First-principles data

We ran r2SCAN+rVV10 on Pca2₁ HfO2 with 6.25% Ho on cation sites, compensated by vacancies on 1.56% of O sites (zero external stress, random alloy modelled by one Hf30Ho2O63 SQS) and found that its effective coordination number of Ho is 6.4, its mean bond length of Ho is 2.255 Å, its effective coordination number of Hf is 6.7, its mean bond length of Hf is 2.129 Å, its effective coordination number of O is 3.4 and its mean bond length of O is 2.133 Å.